Simulation summary

α-quartz SiO2 (space group P3221), C on Si's site next to Sn on Si's site, charge +1, spin 1/2, about C1 symmetry, nucleus: Si with 4 O at 1.60 to 1.67 Å, 1.67 Å from the atom with the most spin
functional: DD-PBE0 on HSE06 geometries
net spin on the atom (in its Voronoi cell): -0.003 electrons

baddeleyite-type HfO₂, Hᵢ–Ti(Hf) center, charge 0, spin 1/2, about C1 symmetry, nucleus: Hf with 7 O at 2.05 to 2.25 Å, 3.4 Å from the atom with the most spin
functional: r²SCAN on HSE06 geometries
net spin on the atom (in its Voronoi cell): 0.002 electrons

Si-I, Au(Si)–Al(Si) center, charge -1, spin 1/2, about Cs symmetry, nucleus: Si with 3 Si at 2.32 to 2.37 Å and 1 Au at 2.40 Å, with the most spin, mean of 2 alike
functional: PBEsol on HSE06 geometries
net spin on the atom (in its Voronoi cell): 0.141 electrons

3C-SiC, V(Si)–O(C) center, 3C polytype, charge +1, spin 3/2, about C3v symmetry, nucleus: Si with 4 C at 1.88 to 1.89 Å, 4.61 Å from the atom with the most spin, mean of 6 alike
functional: PBEsol on HSE06 geometries
remark: a state with opposed spins is lower; not HSE06's ground state
net spin on the atom (in its Voronoi cell): 0.008 electrons

beta-Si3N4 (space group P63/m), interstitial C, charge -1, spin 1/2, about Cs symmetry, nucleus: Si with 5 N at 1.76 to 1.94 Å, 1.9 Å from the atom with the most spin
functional: PBEsol on HSE06 geometries
net spin on the atom (in its Voronoi cell): -0.005 electrons

zinc-blende SiGe, Cᵢ, an ordered alloy, charge +1, spin 1/2, about C2v symmetry, nucleus: Si with 4 Ge at 2.38 to 2.40 Å, 5.39 Å from the atom with the most spin, mean of 4 alike
functional: DD-PBE0 on HSE06 geometries
remark: sensitive to the k-mesh
net spin on the atom (in its Voronoi cell): 0.013 electrons